Simulation summary

With PBEsol, we obtain for a step running parallel to [011] on Al-terminated (100) terraces of nickel monoaluminide (Pm-3m, cubic) (unreconstructed, one layer high, from the vicinal (6 -1 1) surface with terraces 12.2 Å wide, second lowest-energy edge termination in PBEsol at midway chemical potentials, whose least coordinated atom is Al with 6 neighbours, stoichiometric, for the Al atom with 6 neighbours within 2.98 Å) an outward relaxation perpendicular to the vicinal surface relative to the bulk-terminated position of -0.22 Å and a mean bond-length relaxation (d − d_bulk)/d_bulk of -0.9 %. With PBEsol, we obtain for the densely packed, square-faceted A step on the (111) facet of cobalt disilicide (fluorite structure, unreconstructed, terrace ending in a whole Si-Co-Si layer, one layer high, from the vicinal (335) surface with terraces 11.9 Å wide, second lowest-energy edge termination in PBEsol at midway chemical potentials, whose least coordinated atom is Si with 5 neighbours, stoichiometric, for the Si atom with 5 neighbours within 2.76 Å) an outward relaxation perpendicular to the vicinal surface relative to the bulk-terminated position of -0.08 Å and a mean bond-length relaxation (d − d_bulk)/d_bulk of -2.2 %. With PBEsol, we obtain for the open ledge with line direction [11-2] on the (111)-oriented surface of copper (Fm-3m, cubic) (11-fold coordinated Cu atom (neighbors within 3.03 Å) on the stepped (465) surface with 12.6 Å wide terraces and unreconstructed single-layer steps) an outward relaxation perpendicular to the vicinal surface relative to the bulk-terminated position of 0.04 Å, a mean bond-length relaxation (d − d_bulk)/d_bulk of -0.1 % and a mean energy of the filled d states (EF set to zero) of -2.81 eV. Calculations on a kink in the step along [1-11] on the (110) surface of Mo (Im-3m) (unreconstructed, from the vicinal (17 14 -5) surface with kinks 11.7 Å apart and terraces 9.1 Å wide, mean over the Mo atoms with 10 neighbours within 3.25 Å) with PBEsol yield an outward relaxation perpendicular to the vicinal surface relative to the bulk-terminated position of -0.09 Å, a mean bond-length relaxation (d − d_bulk)/d_bulk of -1.5 % and a mean energy of the filled d states (EF set to zero) of -2.36 eV.